formula, symmetry, theory, remark, result, experiment
rhombohedral Li5Zn2N3, R3m, HSE, -, computed least direct gap 2.04 eV, -
tetragonal CuZnGeO4, P4122, r2SCANh, -, computed least direct gap 2.59 eV; density 6.15 g/cm³; energy above competing phases 13 meV/atom, -
triclinic Bi6Mo2O15, P1, HSE, -, computed least direct gap 3.56 eV, -
AgBe2AlTe4, I-4, HSE, -, computed least direct gap 2.36 eV, -
cubic Cd2Sn3O8, P4332, HSE, -, computed least direct gap 3.14 eV; computed band gap with spin-orbit coupling 3.13 eV; density 6.32 g/cm³; energy above competing phases 31 meV/atom, -
orthorhombic Sr2CaONF, Pnma, HSE, -, computed least direct gap 2.97 eV; computed band gap with spin-orbit coupling 2.97 eV; density 4.26 g/cm³; energy above competing phases 62 meV/atom, -
monoclinic Sr3Nd4O9, C2/m, r2SCANh, 4f levels left out, computed least direct gap 4.12 eV; computed band gap with spin-orbit coupling 4.07 eV, -
orthorhombic Ac2TiO5, Pnma, HSE, -, computed least direct gap 4.87 eV; computed band gap with spin-orbit coupling 4.65 eV, -
orthorhombic Cs2ZnTe2, Ibam, HSE, -, computed least direct gap 3.11 eV, -
orthorhombic In2AlP3, Imm2, HSE, -, computed least direct gap 2.14 eV; density 4.07 g/cm³; energy above competing phases 8 meV/atom, -
Ge3Te2Se, P-3m1, HSE, -, computed least direct gap 0.42 eV, -
rhombohedral Rb3AuSe2, R-3c, HSE, -, computed least direct gap 2.98 eV; computed band gap with spin-orbit coupling 2.84 eV, -
monoclinic Ba5Sn2O9, C2, HSE, -, computed least direct gap 4.16 eV, -
orthorhombic Nb2WO8, Pmmn, r²SCAN, -, computed least direct gap 2.64 eV, -
monoclinic CsAg2I3, P21, HSE, -, computed least direct gap 3.34 eV; computed band gap with spin-orbit coupling 3.10 eV, -
cubic Rb2LiGe3As, P213, HSE, -, computed least direct gap 2.16 eV; computed band gap with spin-orbit coupling 2.07 eV; density 3.71 g/cm³; energy above competing phases 47 meV/atom, -
trigonal KMgAlH6, P-31c, r2SCANh, -, computed least direct gap 4.24 eV; density 1.36 g/cm³; energy above competing phases 17 meV/atom, -
tetragonal Mg3ZnTe4, I-42m, HSE, -, computed least direct gap 3.00 eV; computed band gap with spin-orbit coupling 2.71 eV, -
Cd12Zn3InNTe15, R3m, HSEsol, -, computed least direct gap 1.16 eV; density 5.97 g/cm³; energy above competing phases 55 meV/atom, -
Li2BeO2, I-42d, PBE0, -, computed least direct gap 8.25 eV; density 2.36 g/cm³; energy above competing phases -8 meV/atom, -
BaBAsO5, P3121, HSE, -, computed least direct gap 5.81 eV; computed band gap with spin-orbit coupling 5.81 eV, -
Rb2PtP2, Cmcm, HSE, -, computed least direct gap 1.54 eV; computed band gap with spin-orbit coupling 1.41 eV, -
rhombohedral In2O3, R-3m, HSE, -, computed least direct gap 2.42 eV, "In2O3 (cubic, Ia-3): band gap = 2.8 eV"
tetragonal NaSrGeSe, P-42m, HSE, -, computed least direct gap 0.66 eV; computed band gap with spin-orbit coupling 0.19 eV, -
orthorhombic BaCaO2, Pnma, HSE, -, computed least direct gap 4.26 eV, -
monoclinic CdZnAs4, P21/c, HSE, -, computed least direct gap 0.95 eV; computed band gap with spin-orbit coupling 0.92 eV; density 5.17 g/cm³; energy above competing phases -8 meV/atom, -
hexagonal CaO, P63/mmc, HSE, -, computed least direct gap 5.53 eV, "CaO (NaCl structure, Fm-3m): smallest direct gap = 6.88 eV (2 K, at X)"
tetragonal CsAlF4, I41/a, HSE, -, computed least direct gap 9.25 eV, -
orthorhombic NiGe2O6, Pnnm, r²SCAN, -, computed least direct gap 0.98 eV, -
Rb2ZrTe3O12, R-3m, HSE, -, computed least direct gap 4.03 eV, -
triclinic Ca5V3O13, P1, HSE, -, computed least direct gap 3.60 eV, -
K6Pt2Au(HSO3)(SO3)3Cl4, P1, r²SCAN, -, computed least direct gap 2.92 eV, -